Calculated properties

Q: What does r²SCAN+rVV10 give for initially bare diamond(100), with symmetric dimers (2×1), after adsorbing 15.8 HF per nm² (periodic surface cell, 1.01 nm² in area) (remark: from a provisional projection; r2SCAN+rVV10's magnetism here may be an artefact)?
A: The mean F-H ICOHP (added F bonded to 1 H) is -8.94 eV and the mean F-H bond order ICOBI (added F bonded to 1 H) is 0.61.